Task: estimate the PBEsol result for In3GaAl2N6 [P3m1] (-3% uniaxial strain along [0001], other dimensions held).
Answer: calculated Eg (direct) 0.351 eV